Formula & Space group & Case & Theory & Remark & γ$_{surf}$ [J m⁻²] \\
\hline
hexagonal La$_{3}$Pd$_{2}$CuIn$_{3}$(10$\bar{1}$0) & P$\bar{6}$2m, no. 189 & d$_{slab}$ = 13.2 Å & PET-OMAD-S (machine-learned potential) & - & 1.04 \\
monoclinic TaO$_{2}$(001) & P2$_{1}$/c, no. 14 & d$_{slab}$ = 5.1 Å & DFT-HSE06 & doubtful: it includes the strain energy of another functional's geometry & 0.97 \\
rhombohedral MgHg$_{4}$Te$_{5}$(010) & R3m, no. 160 & d$_{slab}$ = 4.6 Å & DFT-r2SCAN & - & 0.16 \\
rhombohedral Li$_{2}$CaAg$_{2}$P$_{2}$(10$\bar{1}$1) & R$\bar{3}$m, no. 166 & d$_{slab}$ = 10.9 Å & r2SCAN+SOC & doubtful: it includes the strain energy of another functional's geometry & 1.00 \\
tetragonal MgLaCu$_{2}$Al(100) & I$\bar{4}$m2, no. 119 & d$_{slab}$ = 4.1 Å & DFT-r2SCAN & - & 1.12 \\
CaC2-type YC$_{2}$(001) & - & d$_{slab}$ = 6.1 Å & DFT (LDA) & doubtful: it includes the strain energy of another functional's geometry & 1.29 \\
monoclinic ZrTiTe$_{3}$(010) & P2$_{1}$/m, no. 11 & d$_{slab}$ = 7.6 Å & PET-MAD-S 1.6 (machine-learned potential) & - & 0.63 \\
Mg6PtAg2 & P-3m1 & (10-11) surface, 3.7 Å film & WC & doubtful: it includes the strain energy of another functional's geometry & 1.12 \\